[DFT (PBEsol)] Ga2 S1 Te1 (P4/mmm), at p = 3 GPa (remark: doubtful): average DOS within approximately ±0.2 eV of the Fermi level = 0.333 states/eV per atom